Calculated properties

Compound, Space group, System, Theory, Frequency at 50% cumulative lattice thermal conductivity for 100 nm grains [cm-1], Frequency at 90% cumulative lattice thermal conductivity for 100 nm grains [cm-1]
SrSc2O4, "Fd-3m, No. 227", at 300 K, r2SCAN meta-GGA, 89, 256
tetragonal inverse spinel Zn2GeO4, -, at 600 K, r2SCAN meta-GGA, 68, 177
Mg2ZnSe2S, "Cmc2_1, No. 36", at 600 K, r2SCAN meta-GGA, 55, 114
Ba2FeUO6, "Fm-3m, No. 225", at 300 K, r2SCAN+U, 117, 314